First-principles data

Formula; Symmetry; System; Theory; Remark; Result
PdMnP; P6̄2m, #189; neutral H at an interstitial site, 27-atom cell; PBEsol+DMFT; -; "largest lasting moment of a d shell in the paramagnet 2.127 μB; largest instantaneous moment of a d shell 2.679 μB"
GaAlTi₃; Cm, #8; -; PBEsol+DMFT; -; "largest lasting moment of a d shell in the paramagnet 0.301 μB; largest instantaneous moment of a d shell 1.678 μB; mass enhancement of the quasiparticles 1.273"
FeNb₂B₂; P4/mbm, #127; neutral Fe monovacancy, 30-atom cell; PBEsol+DMFT; -; "largest lasting moment of a d shell in the paramagnet 1.463 μB; largest instantaneous moment of a d shell 2.125 μB"
PtIr₂; P3̄m1, #164; Ni on the Pt site, 1 in 9; PBEsol+DMFT; -; "largest lasting moment of a d shell in the paramagnet 0.301 μB; largest instantaneous moment of a d shell 1.055 μB"
TaRh2; Cmcm; -; PBEsol+DMFT; -; "largest lasting moment of a d shell in the paramagnet 0.055 μB; largest instantaneous moment of a d shell 1.256 μB; mass enhancement of the quasiparticles 1.077"
FePO₄ (iron phosphate); P1̄, #2; neutral Fe monovacancy, 36-atom cell; PBEsol+DMFT; -; "largest lasting moment of a d shell in the paramagnet 4.703 μB; largest instantaneous moment of a d shell 4.730 μB"
Co₂ZrP₂; -; thin (100)-oriented layer, about 7 Å thick (on the ordered crystal's own axes), with Mn for the outermost Co; PBEsol+DMFT; -; "largest lasting moment of a d shell in the paramagnet 2.224 μB; largest instantaneous moment of a d shell 2.756 μB"
FeB (iron monoboride); Cmcm, #63; Rh on the Fe site, 1 in 12; PBEsol+DMFT; -; "largest lasting moment of a d shell in the paramagnet 1.123 μB; largest instantaneous moment of a d shell 1.950 μB"
InCo₂Ta; Fm3̄m, #225; Sn on the In site, 25% Sn; PBEsol+DMFT; -; "largest lasting moment of a d shell in the paramagnet 0.554 μB; largest instantaneous moment of a d shell 1.471 μB"
Al₄RhRu; Cmmm, #65; -; PBEsol+DMFT; -; "largest lasting moment of a d shell in the paramagnet 0.228 μB; largest instantaneous moment of a d shell 1.403 μB; mass enhancement of the quasiparticles 1.245"
Pt₉CrNb₂; P4/mmm, #123; neutral Pt monovacancy (site 2 of 4), 24-atom cell; PBEsol+DMFT; -; "largest lasting moment of a d shell in the paramagnet 4.252 μB; largest instantaneous moment of a d shell 4.349 μB"
CoPd; P-6m2; -; PBEsol+DMFT; -; "largest lasting moment of a d shell in the paramagnet 1.840 μB; largest instantaneous moment of a d shell 2.009 μB"
AlRh₂W; P4/mmm, #123; -; PBEsol+DMFT; -; "largest lasting moment of a d shell in the paramagnet 0.023 μB; largest instantaneous moment of a d shell 1.197 μB; mass enhancement of the quasiparticles 1.054"
CoAuIn₂Sb₂(112̄0) surface; R3̄m, #166; 6.7 Å film; PBEsol+DMFT; -; "largest lasting moment of a d shell in the paramagnet 0.346 μB; largest instantaneous moment of a d shell 1.415 μB; mass enhancement of the quasiparticles 1.334"
fluorite-type cobalt disilicide; Fm3̄m, #225; Ga on the Co site, 1 in 8; PBEsol+DMFT; -; "largest lasting moment of a d shell in the paramagnet 0.049 μB; largest instantaneous moment of a d shell 1.279 μB"
Mn3Co4Al; I4/mmm; -; PBEsol+DMFT; -; "largest lasting moment of a d shell in the paramagnet 3.285 μB; largest instantaneous moment of a d shell 3.498 μB"
pyrochlore Ru₂Lu₂O₇; -; Pb on the Ru site, 1 in 8; PBEsol+DMFT; -; "largest lasting moment of a d shell in the paramagnet 1.747 μB; largest instantaneous moment of a d shell 2.109 μB"
Al₄Co₃Fe; P4/mmm, #123; Ir on the Co site (site 2 of 2), 1 in 12; PBEsol+DMFT; -; "largest lasting moment of a d shell in the paramagnet 0.519 μB; largest instantaneous moment of a d shell 1.690 μB"
Ni7Au2; P-31m; neutral Au vacancy, 27-atom cell; PBEsol+DMFT; -; "largest lasting moment of a d shell in the paramagnet 0.473 μB; largest instantaneous moment of a d shell 1.049 μB"
V₂Sc₂Ge₂N; I4/mmm, #139; Ga on the Ge site, 1 in 10; PBEsol+DMFT; -; "largest lasting moment of a d shell in the paramagnet 0.417 μB; largest instantaneous moment of a d shell 1.895 μB"
Ti2GaC MAX phase; P63/mmc; As substituting for Ga, 1 in 8; PBEsol+DMFT; -; "largest lasting moment of a d shell in the paramagnet 0.064 μB; largest instantaneous moment of a d shell 1.558 μB"
L12 Pt₃Ti; Pm3̄m, #221; -; PBEsol+DMFT; -; "largest lasting moment of a d shell in the paramagnet 0.103 μB; largest instantaneous moment of a d shell 1.554 μB"
Al₂Co₃Mn(101) surface; P4/mmm, #123; 8.0 Å film; PBEsol+DMFT; -; "largest lasting moment of a d shell in the paramagnet 3.575 μB; largest instantaneous moment of a d shell 3.730 μB"
NbPtS3Se; Pm; -; PBEsol+DMFT; -; "largest lasting moment of a d shell in the paramagnet 0.137 μB; largest instantaneous moment of a d shell 1.671 μB; mass enhancement of the quasiparticles 1.069"
BiRhSr; P2₁/m, #11; -; PBEsol+DMFT; -; "largest lasting moment of a d shell in the paramagnet 0.066 μB; largest instantaneous moment of a d shell 1.080 μB; mass enhancement of the quasiparticles 1.087"
Ni₂PtCo₂(101̄1) surface; R3̄m, #166; 4.4 Å film; PBEsol+DMFT; -; "largest lasting moment of a d shell in the paramagnet 1.676 μB; largest instantaneous moment of a d shell 1.910 μB; mass enhancement of the quasiparticles 4.258"
NiCo₂Rh(112̄0) surface; P3m1, #156; 3.8 Å film; PBEsol+DMFT; -; "largest lasting moment of a d shell in the paramagnet 1.545 μB; largest instantaneous moment of a d shell 1.880 μB; mass enhancement of the quasiparticles 3.851"
Au₃Mn; P6₃/mmc, #194; -; PBEsol+DMFT; not the ground state; "largest lasting moment of a d shell in the paramagnet 3.914 μB; largest instantaneous moment of a d shell 3.991 μB"
Mo2Rh3Co3; P-6m2; Au substituting for Co, 1 in 9; PBEsol+DMFT; -; "largest lasting moment of a d shell in the paramagnet 0.511 μB; largest instantaneous moment of a d shell 1.802 μB"
Co₇Ti₂; -; thin (001)-oriented layer, about 12 Å thick, with Ni for the outermost Co; PBEsol+DMFT; -; "largest lasting moment of a d shell in the paramagnet 0.501 μB; largest instantaneous moment of a d shell 1.641 μB; mass enhancement of the quasiparticles 1.740"
Al₄Au₃Rh₃Fe₂; I4/mmm, #139; -; PBEsol+DMFT; -; "largest lasting moment of a d shell in the paramagnet 2.703 μB; largest instantaneous moment of a d shell 2.860 μB"
Fe₈S₄Te₃Se; I4mm, #107; -; PBEsol+DMFT; -; "largest lasting moment of a d shell in the paramagnet 0.382 μB; largest instantaneous moment of a d shell 1.840 μB"